First-principles data

When Y2Rh3Al (space group R-3m) is calculated with DFT-r2SCAN, the G is 50.3 GPa, the E-modulus is 134 GPa, the negative ratio of transverse to axial strain is 0.34, the density is 8.00 g/cm3, the modulus of hydrostatic compression is 137 GPa and the universal elastic anisotropy index is 1.6.